Calculated properties

When a Pb dopant on an In site (site 2 of 2) in orthorhombic CdIn2Se4 (#42) (1 of 8 replaced) is calculated with rVV10 (remark: doubtful: it includes the strain energy of another functional's geometry), the substitution energy is 1.07 eV.
We ran vdW-DF2 on a neutral La-site vacancy (8-fold site) in tetragonal La3YGa4 (#123) (32-atom cell, chemical potentials of the pure elements) (remark: doubtful: it includes the strain energy of another functional's geometry) and found that its formation energy E_f is 1.57 eV.
When a Br dopant on a Se site in rhombohedral InSbSe2 (#166) (1 of 14 replaced) is calculated with GGA-PBEsol, the substitution energy is 0.04 eV.
We ran r²SCAN on a neutral O-site vacancy (4-fold site) in trigonal BaZnS2O8 (#147) (36-atom cell, chemical potentials of the pure elements) and found that its formation energy E_f is 3.16 eV.